Computed values

Compound & Symmetry & Case & Method & Remark & Surface energy [J m⁻²] \\
\hline
GaHf6N3 & P21/m & (10-1) surface & r²SCAN & - & 2.0 \\
ScBiTeO$_6$ & P$\bar{3}$1c & (2$\bar{1}$$\bar{1}$4) slab & r²SCAN & - & 1.0 \\
MgBeGeO4 & Pnma & (121) surface & r²SCAN & - & 1.6 \\
AlRh & P2$_1$3 & (111) slab & r²SCAN & - & 2.2 \\
Rh$_4$GeO$_8$ & F$\bar{4}$3m & (100) slab & r²SCAN & - & 0.8 \\
Al$_3$V$_{12}$C$_8$ & P6$_3$/mcm & (0001) slab & r²SCAN & - & 2.5 \\
GaZnNi$_2$ & Fm$\bar{3}$m & (111) slab, no spin & r²SCAN & - & 1.8 \\
Al$_2$BeC$_2$ & P6$_3$/mmc & (21$\bar{3}$0) slab & r²SCAN & - & 1.7 \\
CdSiN$_2$ & Pna2$_1$ & (010) slab & r²SCAN+rVV10 & - & 2.2 \\
Na$_7$O$_6$P & Pna2$_1$ & (011) slab & GGA-PBEsol & may be polar & 0.5 \\
Cu$_2$TiScAs$_3$ & R3m & (01$\bar{1}$8) slab & r²SCAN & - & 0.7 \\
Ta4S & P4/nmm & (001) surface & optB88-vdW & - & 0.3 \\
IrPd$_3$Te$_4$ & P$\bar{3}$m1 & (01$\bar{1}$1) slab & r²SCAN & - & 0.5 \\
CoFe$_3$ & P4/mmm & (101) slab & r²SCAN & - & 2.8 \\
CsB$_2$C$_4$N & C2/c & (001) slab & r²SCAN+rVV10 & - & 0.4 \\
PbSi$_{17}$O$_{36}$ & I$\bar{4}$ & (101) slab & r²SCAN & may be polar & 1.8 \\
InSc$_3$O$_6$ & Pcca & (110) slab & r²SCAN & - & 1.4 \\
B$_2$AsP & P3m1 & (11$\bar{2}$1) slab & r²SCAN & - & 1.8 \\
Zn$_2$Ag$_2$NaKSi$_2$O$_8$ & P1 & (010) slab & r²SCAN & - & 0.7 \\
(NH4)6Rb3TlMg9RuF30 & P1 & (01-1) surface & r²SCAN & perhaps lowered by a distortion & 0.7 \\
Ga$_2$ZnGeAs$_4$ & I$\bar{4}$2m & (103) slab & r²SCAN+rVV10 & - & 0.9 \\
inverse spinel Al$_2$NiO$_4$ & Imma & (001) slab & r²SCAN & may be polar & 1.9 \\
Ca27PdC27Se8 & P-6m2 & (11-21) surface & r²SCAN & may be polar & 0.9 \\
Ca$_{10}$As$_2$S$_7$ & P2$_1$/c & (10$\bar{1}$) slab & r²SCAN & - & 0.6 \\